First-principles data

PBEsol on r2SCAN+rVV10 geometries run on free-standing (011) slab of polar orthorhombic (Pca21) ZrO2 with 8 cation layers, polar axis c, at -3% biaxial strain, bare (remark: not checked against measurements; it may have no barrier to the lower form; only metastable) finished: electron potential energy in vacuum outside the positive polar surface minus that outside the negative one = -1.05 eV